First-principles data

a-HfO2 with an OH site density of 6.7 sites/nm², H2O adsorbed on a full inhibitor layer of iodoethane (bound by EtI → C2H5* + I*; 1.7 per nm²), in-plane cell area 1.19 nm²
functional: r2SCAN+rVV10
remark: one patch of a glass that a learned potential made
shortest distance from the molecule's O to the surface's Hf: 2.38 Å
net Bader charge of the adsorbed molecule: 0.01 e